Simulation summary

Task: estimate the HSE06 result for F on C's site next to vanadium (V, which isn't a vacancy) on Si's site in 4H-SiC in P63mc (4H polytype, charge +1, spin 3/2, on the hexagonal site of C and the quasi-cubic site of Si, about C1 symmetry, nucleus: Si with 4 C at 1.87 to 1.89 Å, 5.31 Å from the atom with the most spin) (remark: this charge is never the stable one; a state with opposed spins is lower; the ground state is unsure; the isotropic part lacks core polarization).
Answer: Si-29 contact hyperfine constant -14.4 MHz and ²⁹Si anisotropic HFCC A_aniso (A∥ = A_iso + 2A_aniso) -1.16 MHz